Calculated properties

non-crystalline Y$_2$Si$_2$O$_7$, reaction Y-O + H2O → Y-OH + H-O of one molecule with one Y-O bond, at one 2.31 Å bond picked as typical, with the attacked Y bonded to 7 O, and the leaving O to 1 Si and 2 Y at angles of 87° and 127° to the bond, with the molecule beside it, before it reacts | r2SCAN+rVV10 (remark: a learned potential made the glass; other bonds change too) | partial charge of the attacked yttrium from Bader analysis 2.24 e | partial charge (Bader) on the leaving O -1.56 e | Bader charge on the O atom of the molecule -1.36 e | net atomic charge of the transferred H from Bader analysis 0.64 e